First-principles data

polar o-phase (Pca21) Hf0.5Zr0.5O2 (110) film with 8 layers of metal ions and vacuum on both sides, polar axis c, Hf and Zr in alternate planes, with 1 × (3 O replaced by 2 N) on each face per 37 Å² cell by r²SCAN+rVV10 (remark: not checked against measurements) -> surface stress f along the 5.06 Å cell axis (f > 0 for tension) -3.33 N/m, tension-positive surface stress at right angles to the cell's 5.06 Å side 3.20 N/m, shear surface stress along the 5.06 Å cell edge (absolute value) 0.28 N/m